| crystal | space group | theory | V/N [Å³ per atom] |
|---|---|---|---|
| K4CuBr5 | #160 | PET-MAD-S 1.6 (machine-learned potential) | 42.3 |